Computed values

Compound	Space group	Theory	Splitting of the top two valence bands [eV]
Zn₂GeSiAs₄	No. 82	r2SCAN meta-GGA	0.01
GeRuS	No. 31	r2SCAN meta-GGA	0.00
Ag₄MgF₆	No. 128	r2SCAN meta-GGA	0.00
Tl₂AgCaBr₅	No. 36	r2SCAN+rVV10	0.02
C₁₀H₈CaO₁₁Zn	No. 13	r2SCAN+rVV10	0.01
BaZnO2	P3121	r2SCAN meta-GGA	0.00
Na₂Pd₃O₄	No. 71	r2SCAN meta-GGA	0.73
Cs₂Mg₂SbAs	No. 99	r2SCAN+rVV10	0.00